First-principles data

We ran HSE06 on Sr3RuO5 in P4/mbm and found that its formation energy from the elements is -2.29 eV per atom.
We ran r2SCAN on ZrSr2Se4 in P21/c and found that its mass density is 4.93 g/cc, its E_hull (compound itself excluded from the hull) is 75 meV per atom and its cohesive energy is 4.73 eV per atom.
When a (211)-oriented surface of Al4RhFe3 in I4/mmm is calculated with r2SCAN, the surface energy is 2.16 J m-2.
We ran r2SCAN+rVV10 on V5Si4O13F2 in P1 and found that its mass density is 3.68 g/cc, its E_hull (compound itself excluded from the hull) is 24 meV per atom and its cohesive energy is 6.30 eV per atom.
When IrAlMgKO6 in P312 is calculated with r2SCAN+rVV10, the modulus of rigidity (G) is 32 GPa and the modulus of elasticity is 82 GPa.
When VO in Pmmn (double counting: following, kelvin: 600) is calculated with r2SCAN+DMFT at 600 K, paramagnetic, the Eg (DMFT, paramagnetic) is 2.5 eV, the maximum single-axis long-lived local moment of the paramagnetic phase from DMFT is 2.86 μ_B and the highest DMFT-calculated instantaneous local moment along the quantization axis is 2.94 μ_B.
When CrO3 in Ama2 is calculated with r2SCAN+U+rVV10, the formation energy from the elements is -1.45 eV per atom. In experiments on CrO3 (Ama2), the formation enthalpy is -589.5 kJ/mol (orthorhombic, 298 K).
We ran r2SCAN+rVV10 on Nb2OTe2 in P21/m (remark: the magnetic order is undecided) and found that its magnetic moment is 0.01 Bohr magnetons per atom.